Calculations on TcOsGa2AlGe (C2) with r²SCAN yield a bulk modulus B0 of 195 GPa.
With r²SCAN, we obtain for MgNi4H4 (I4/m) (spin-orbit: if heavy) an ω_log (r2SCAN, with any SOC correction) of 30.2 meV and a λ × mean-squared phonon energy from r2SCAN (SOC correction included, if any) of 1234 meV².
Calculations on MgAu3 (#221) with r²SCAN yield a net magnetic moment μ of 0.00 μ_B/atom.
With r²SCAN, we obtain for Li3Mn3Sn2 (#65) a bulk modulus B0 of 51 GPa.